Ga$_{3}$Pt$_{2}$Sc$_{2}$Si (#8)
functional: r2SCAN meta-GGA
ε″ (interband, 0.5 eV): 30
ε″ (interband, 0.75 eV): 29
ε″ (interband, 1 eV): 22
ε″ (interband, 1.25 eV): 24
ε″ (interband, 1.5 eV): 25
ε″ (interband, 2 eV): 23

ZrI$_{3}$ (#193)
functional: r2SCAN+rVV10
ε″ (interband, 3 eV): 4.2
ε″ (interband, 5 eV): 3.8

hexagonal K2TiSi3O9 (P63/m)
functional: HSE06 hybrid DFT
computed minimum direct band gap: 5.18 eV
computed electronic band gap E$_{g}$ with SOC included: 5.18 eV

GaZnSr$_{4}$ (#2)
functional: r2SCAN meta-GGA
N_4d(E$_{F}$) of Sr in states/(eV·Sr atom): 0.56
N_3d(E$_{F}$) of Zn in states/(eV·Zn atom): 0.004
N_4s(E$_{F}$) of Ga in states/(eV·Ga atom): 0.020
N_4p(E$_{F}$) of Ga in states/(eV·Ga atom): 0.91

CuPtPS2 (Cmc21)
functional: r2SCAN meta-GGA
effective mass of electrons along the crystallographic c axis: 0.45 m₀
conduction-band effective mass along a: 0.47 m₀
effective electron mass in the b direction: 0.64 m₀

TeSe2 (R-3m)
functional: r2SCAN+rVV10
mean atoms-in-molecules (AIM) basin volume for Te: 22.1 Å^3
mean atoms-in-molecules (AIM) basin volume for Se: 34.6 Å^3

Zn$_{2}$CuMg$_{8}$ (#12)
functional: r2SCAN meta-GGA
magnitude of the Zn quadrupole coupling constant: 4.75 MHz
max. NQR freq. (Zn): 1.28 MHz

IrScAcO$_{6}$ (#149)
functional: r2SCAN meta-GGA
Sc 3d orbital occupancy per atom: 1.2
occupied Sc 3d band center relative to the valence band maximum: -3.09 eV
Ac 6d orbital occupancy per atom: 0.9
occupied Ac 6d band center relative to the valence band maximum: -3.21 eV
Ac 5f orbital occupancy per atom: 0.4
occupied Ac 5f band center relative to the valence band maximum: -2.59 eV

Ti$_{3}$CuLa$_{2}$Ca$_{2}$O$_{12}$ (#123)
functional: r2SCAN meta-GGA
shortest Ti–O bond length: 1.76 angstrom
shortest Cu–O bond length: 1.91 angstrom
shortest Ca–O bond length: 2.45 angstrom
shortest La–O bond length: 2.54 angstrom

K4La3PrSe8 (R-3m)
functional: r2SCAN+rVV10
electron effective mass: 0.70 m₀

HSO$_{3}$F (#19)
functional: r2SCAN+rVV10
hole mass parallel to the c-axis: 1.9 m₀

TaCeCa$_{2}$N$_{4}$ (#10)
functional: r2SCAN meta-GGA
mean net atomic charge of Ca from Bader analysis: 1.41 e
mean net atomic charge of Ce from Bader analysis: 1.86 e
mean net atomic charge of Ta from Bader analysis: 2.42 e
mean net atomic charge of N from Bader analysis: -1.77 e

Cs$_{5}$Se$_{3}$ (#87)
functional: r2SCAN+rVV10
Cs 5p orbital occupancy per atom: 6.0
occupied Cs 5p band center relative to the valence band maximum: -8.64 eV
Se 4p orbital occupancy per atom: 5.2
occupied Se 4p band center relative to the valence band maximum: -0.73 eV

NaSbP$_{2}$S$_{6}$ (#4)
functional: r2SCAN shifted to the HSE06 gap
direct absorption onset at α = 1 μm⁻¹: 3.25 eV
computed absorption onset relative to the band gap: 0.21 eV
direct absorption onset at α = 10 μm⁻¹: 3.50 eV
absorption coefficient at 589 nm from direct transitions: 0.00 per μm
ideal solar cell efficiency for a 0.5 μm thick absorber with direct absorption only: 2.5 %

triclinic MnC4H4O4·4H2O (P-1, triclinic)
functional: r2SCAN+U+rVV10
computed minimum direct band gap: 4.47 eV

MnZn$_{2}$SrF$_{8}$ (#82)
functional: HSE06 hybrid DFT
computed minimum direct band gap: 5.41 eV